{"formula": "Bi2Mg4O9", "sg": "P-3c1", "xc": "r2SCAN with the gap of HSE06, with independent particles", "largest principal refractive index in the long-wavelength limit": 2.09, "single-oscillator energy E0 [eV]": 6.4}
{"formula": "SrSnTeO6", "sg": "P312", "xc": "r2SCAN with the gap of HSE06, with independent particles", "largest principal refractive index in the long-wavelength limit": 1.80, "single-oscillator energy E0 [eV]": 10.7}